Computed values

According to DFT (r2SCAN), K4Si23 clathrate has a formation energy of 0.0 eV/atom.